First-principles data

1. Ca₄SbPO [I4mm]: HSE06 hybrid DFT calculated direct band gap 2.04 eV, calculated band-gap energy (incl. SOC) 1.72 eV, calculated direct gap E_g,dir with spin-orbit coupling included 1.88 eV
2. RhNiCaSi₂ [I4̄m2]: r2SCAN meta-GGA (ρλ)_max (worst transport axis) 14.6 ×10⁻¹⁶ Ω m²
3. AgAsS₂ [C2/c]: r2SCAN meta-GGA ⟨V_Bader⟩(Ag) 21.7 Å³, ⟨V_Bader⟩(As) 20.5 Å³, ⟨V_Bader⟩(S) 24.5 Å³
4. Ba6O5Se [C2/m]: r2SCAN meta-GGA heat of formation -2.60 eV/atom
5. TaTi₂C₂ [C2/c]: r2SCAN meta-GGA unscreened free-electron (Drude) plasma energy 3.99 eV, lowest unscreened intraband plasma energy over electric-field directions 3.17 eV, energy of the lowest-lying plasmon 18.37 eV, solar absorptance of an opaque sample 48 %, visible transmittance T_vis at a film thickness of 10 nm 27 %, hyperbolic window width 0.00 eV
6. Mo₃B₂ [P4/mbm]: r2SCAN meta-GGA (ρλ)_max (worst transport axis) 10.3 ×10⁻¹⁶ Ω m²
7. ZnPtCaSr [Amm2]: r2SCAN meta-GGA heat of formation -0.65 eV/atom
8. Y2CoRuSi2 [P-4m2]: r2SCAN meta-GGA average Co spin magnetic moment within the atomic sphere 0.10 μ_B, average Ru spin magnetic moment within the atomic sphere 0.05 μ_B